Simulation summary

Within binary-encounter-Bethe (BEB) theory on Hartree-Fock orbitals with an ωB97M-V threshold, gaseous GaMeF (name: fluoro(methyl)gallium) (remark: this method missed its lab check) is found to have a peak total electron-impact ionization cross section of 6.68 Å².
gaseous BMeI2 (name: diiodo(methyl)borane) was studied in binary-encounter-Bethe (BEB) theory on Hartree-Fock orbitals with an ωB97M-V threshold (remark: this method missed its lab check), where its peak total electron-impact ionization cross section equals 14.9 Å².